CrCoIr6 (P-6m2) / r2SCAN / magnitude of the Cr spin magnetic moment with spin-orbit coupling: 2.12 μ_B / magnitude of the Co spin magnetic moment with spin-orbit coupling: 2.14 μ_B / magnitude of the Ir spin magnetic moment with spin-orbit coupling: 0.39 μ_B / total spin moment M_spin with spin–orbit coupling (SOC): 2.23 μB per formula unit
MoWVNb (F-43m) / r2SCAN / shear modulus: 67.1 GPa / modulus of elasticity: 184 GPa / Poisson ratio (ν): 0.37 / crystal density: 11.3 g/cc / bulk modulus B: 238 GPa / universal anisotropy factor AU: 0.92
CdZn3O4 (P3m1) / r2SCAN / energy spacing of the two uppermost valence bands: 0.00 eV
V2Pd6Pt (C2/m) / r2SCAN / total magnetic moment per atom: 0.00 Bohr magnetons per atom
Ba2Au3Zn4Sn (P-4m2) / r2SCAN / volume-normalized absorption cross section of a small nanosphere in water (400–700 nm): 20 μm²/μm³ / volume-normalized absorption cross section of a small nanosphere in water (700–1350 nm): 4.5 μm²/μm³
ordered Ga0.8Al0.2Sb (R3m) / GW (G₀W₀@r2SCAN) / calculated smallest valence-to-conduction band separation at the same k-point: 0.92 eV / QP weight at the VBM: 0.76 / quasi-particle pole strength at the conduction band bottom: 0.77 / bandgap calculated with spin–orbit coupling (SOC): 0.71 eV / calculated Eg^dir (with SOC): 0.71 eV [measured: Ga0.8Al0.2Sb (alloy, F-43m): band gap = 0.94 eV (300 K, cast ingot, p-type 8.6e17 to 2.8e18 cm-3, optical)]
Mo2RhIr (Pmm2) / r2SCAN / dip position in the reflection spectrum: 660 nm / minimum reflectance of the dip: 56 %
CuSbAs2 (I-42d) / r2SCAN+rVV10 / mean net atomic charge of Cu from Bader analysis: 0.19 e / mean net atomic charge of Sb from Bader analysis: 0.48 e / mean net atomic charge of As from Bader analysis: -0.34 e
Zr4Co2In3Ga2 (P2/m) / r2SCAN / formation enthalpy: -0.44 eV atom⁻¹
TcLa2LiO6 (P2_1/c) / r2SCAN shifted to the HSE06 gap / nb(589 nm): 0.57 / RI at 589 nm (55° from the c axis): 0.84 / refractive index for 589 nm light polarised at an angle of 20° to the a-axis: 1.67
Co3Rb2S4 (Ibam) / r2SCAN shifted to the HSE06 gap / long-wavelength refractive index: 2.26 / ε_inf: 5.11 / index of refraction n for 589 nm light: 2.47 / double refraction at long wavelengths: 0.329 / birefringence at a wavelength of 589 nm: 0.523 / Vd: 5.1
C15H15ClCuN3 (Cmc2_1) / r2SCAN+rVV10 / calculated band gap Eg: 2.08 eV